First-principles data

W(110) (clean surface), methoxo(methyl)bis(methylcyclopentadienyl)hafnium adsorbed on a full inhibitor layer of butylphosphonic acid (bound by BuPO3H2 → PC4H10O3* + ½ H2; 5.4 per nm²), 1.48 nm² surface unit cell / transition-state theory on r2SCAN+rVV10 (remark: not checked against measurements; with estimated vibrations) / log10 k_des (k_des in s⁻¹) for desorption of the intact molecule at 150 °C: 12.6
bare Ru(0001), bis(ethylcyclopentadienyl)ruthenium adsorbed on a full inhibitor layer of ethanol (bound by EtOH → C2H5O* + ½ H2; 5.7 per nm²), less one molecule per cell,, 1.57 nm² cell / transition-state theory on rev-vdW-DF2//r2SCAN+rVV10 (remark: not checked against measurements; with estimated vibrations) / log10 k_des (k_des in s⁻¹) for desorption of the intact molecule at 150 °C: 12.4
β-Si3N4(0001) with Cl and NH coverages of 6.0 and 6.0 nm⁻², butanethiol adsorbed, 1.50 nm² surface unit cell / transition-state theory on ωB97M-V//r2SCAN+rVV10 (remark: not checked against measurements) / log10 k_des (k_des in s⁻¹) for desorption of the intact molecule at 150 °C: 12.7
amorphous SiO2 with 4.1×10¹⁴ OH/cm², tricarbonyl(trimethylenemethane)ruthenium adsorbed on a full inhibitor layer of trimethoxy(propyl)silane (bound by Si(nPr)(OMe)3 + H* → SiC5H13O2* + CH4O; 2.8 per nm²), 1.45 nm² surface unit cell / transition-state theory on ωB97M-V//r2SCAN+rVV10 (remark: not checked against measurements; one patch of a glass that a learned potential made; the slab has a lower form; with estimated vibrations) / log10 k_des (k_des in s⁻¹) for desorption of the intact molecule at 150 °C: 12.9
amorphous Al2O3 with 7.2×10¹⁴ OH/cm², MoO2Cl2 adsorbed on a full inhibitor layer of hexafluoroacetylacetone (enol) (bound by Hhfac + OH* → C5HO2F6* + H2O; 2.7 per nm²), 1.11 nm² surface unit cell / transition-state theory on optB88-vdW//r2SCAN+rVV10 (remark: not checked against measurements; one patch of a glass that a learned potential made; the slab has a lower form; with estimated vibrations) / log10 k_des (k_des in s⁻¹) for desorption of the intact molecule at 250 °C: 12.2